Computed values

When a 2D sheet of molybdenum(IV) sulfide (MoS2) (in-plane uniaxial ε = +0.8%, ⊥ shortest lattice translation) is calculated with REBO (force field), the strain energy per atom is 0.811 meV per atom and the in-plane uniaxial stress (+ tensile, − compressive) is 1.122 N/m.
When monoclinic Zn10SSe8Te (space group Cm) ((001)-plane biaxial strain: -1%) is calculated with PBE+D3(BJ), the cell volume per atom is 22.6 Å^3/atom.